Calculated properties

crystal; case; functional; remark; ZPE correction to the reaction energy (separated reactants → separated products) [eV]
Si(111), with one F on each top Si atom; "etch step (*Si)SiF3 + H2O(g) → *SiH + SiF3(OH)(g) (H2O breaking the last Si-Si back bond; once the site has reacted with 2 F2), 1.15 nm² cell"; r²SCAN+rVV10; "an adsorbed atom starts beneath the surface; may include the relief of strain in an etched pit; other bonds change too"; -0.01